According to rVV10, Nb3MoS8 (R3m) has a N(E) within ~0.4 eV of E_F of 0.670 states/eV per atom, a VRH shear modulus G of 28.70 GPa, a VRH-averaged elastic modulus E of 72.97 GPa, a stiffness matrix element C11 of 178.6 GPa, a stiffness matrix element C12 of 56.18 GPa and a stiffness matrix element C13 of 12.88 GPa. At the PBEsol level, RuMoSi4C6 (P3m1) shows a N(E) within ~0.4 eV of E_F of 0.299 states/eV per atom, a VRH shear modulus G of 107.9 GPa, a VRH-averaged elastic modulus E of 278.4 GPa, a stiffness matrix element C11 of 363.2 GPa, a stiffness matrix element C12 of 133.2 GPa and a stiffness matrix element C13 of 140.4 GPa. At the r²SCAN level, A15 Mo3Ge shows a N(E) within ~0.4 eV of E_F of 0.473 states/eV per atom. According to PBEsol, Mg2B3 (C2/m) has a N(E) within ~0.4 eV of E_F of 0.417 states/eV per atom and a highest Γ-point phonon frequency of the simulation cell of 1301 cm⁻¹. At the optB88-vdW level, Lu6As2PSb3 (C2/m) shows a N(E) within ~0.4 eV of E_F of 0.171 states/eV per atom. According to r²SCAN, La3Ni2 (Fmmm) has a N(E) within ~0.4 eV of E_F of 1.049 states/eV per atom and a highest Γ-point phonon frequency of the simulation cell of 121.0 cm⁻¹. According to LDA, NbSn3S7Se (P3m1) has a N(E) within ~0.4 eV of E_F of 0.218 states/eV per atom. At the LAK level, Hf3TiSe5Te3 (P3m1) (at 8 GPa) shows a N(E) within ~0.4 eV of E_F of 0.267 states/eV per atom. At the r²SCAN level, Pd9Al2Sn (P-3m1) shows a N(E) within ~0.4 eV of E_F of 0.637 states/eV per atom and a highest Γ-point phonon frequency of the simulation cell of 231.7 cm⁻¹. According to vdW-DF2, Pt8Co2ZnHg (I4/mmm) has a N(E) within ~0.4 eV of E_F of 1.024 states/eV per atom, a spin polarization near the Fermi level of -29.83 % and a max. atomic spin moment m_s of 1.987 μB. At the HSE06 level, HfZrIn (P63/mmc) shows a N(E) within ~0.4 eV of E_F of 0.757 states/eV per atom, a VRH shear modulus G of 53.90 GPa, a VRH-averaged elastic modulus E of 138.8 GPa, a stiffness matrix element C11 of 186.5 GPa, a stiffness matrix element C12 of 103.7 GPa and a stiffness matrix element C13 of 48.18 GPa. According to optB86b-vdW, Zr6Ti4AgAu (I4/mmm) has a N(E) within ~0.4 eV of E_F of 1.184 states/eV per atom. According to r²SCAN+SOC, MgInZr8Au2 (I4/mmm) has a N(E) within ~0.4 eV of E_F of 0.782 states/eV per atom. According to rev-vdW-DF2, Nb4Se7S (P3m1) has a N(E) within ~0.4 eV of E_F of 0.556 states/eV per atom. According to WC, Zr8LiPdAg2 (I4/mmm) has a N(E) within ~0.4 eV of E_F of 0.771 states/eV per atom. At the optB88-vdW level, Mo3Si4C7 (R3m) shows a N(E) within ~0.4 eV of E_F of 0.373 states/eV per atom.